Ta1 W2 (I4/mmm) by r2SCAN (remark: doubtful: it includes the strain energy of another functional's geometry) → ΔEf -0.11 eV/atom